Calculated properties

We ran r2SCAN+rVV10 on Ti2IrTe6 (#12) and found that its Te 5p orbital occupancy per atom is 4.3 and its occupied Te 5p band center relative to the Fermi level is -3.07 eV. We ran r2SCAN on Mg2RhIn3 (#51) and found that its intraband plasma frequency is 4.39 eV, its root-mean-square Fermi velocity is 6.88 ×10⁵ m/s, its λ × ρ_0 is 18.9 ×10⁻¹⁶ Ω m², its plasma frequency along the direction where it is lowest is 3.61 eV, its Drude plasma energy (maximum over directions) is 5.36 eV and its product of bulk resistivity and mean free path (ρ_0λ) along the optimal axis is 13.5 ×10⁻¹⁶ Ω m². When Hf2MoCu (Fm-3m) is calculated with r2SCAN, the E_form is -0.09 eV per atom. We ran r2SCAN on CrRh4AuGa2 (#123) and found that its Cr 3d projected DOS at the Fermi level (states/eV per Cr atom) is 0.28, its Rh 4d projected DOS at the Fermi level (states/eV per Rh atom) is 0.48, its Au 5d projected DOS at the Fermi level (states/eV per Au atom) is 0.19, its Ga 4s projected DOS at the Fermi level (states/eV per Ga atom) is 0.021 and its Ga 4p projected DOS at the Fermi level (states/eV per Ga atom) is 0.14. We ran r2SCAN+rVV10 on Sr2BiI (#166) and found that its electron effective mass is 0.39 m_0. When MgRhSn (#129) is calculated with r2SCAN, the intraband plasma frequency is 4.59 eV, the root-mean-square Fermi velocity is 5.51 ×10⁵ m/s, the λ × ρ_0 is 14.2 ×10⁻¹⁶ Ω m², the plasma frequency along the direction where it is lowest is 4.43 eV, the Drude plasma energy (maximum over directions) is 4.67 eV and the product of bulk resistivity and mean free path (ρ_0λ) along the optimal axis is 13.8 ×10⁻¹⁶ Ω m². When MgZr6In (#200) is calculated with r2SCAN, the computed band gap E_g is 0.00 eV. We ran r2SCAN+rVV10 on Na2HgAuBr6 (P1) and found that its average QTAIM charge of Na is 0.88 e, its average QTAIM charge of Hg is 0.71 e, its average QTAIM charge of Au is 0.47 e and its average QTAIM charge of Br is -0.49 e.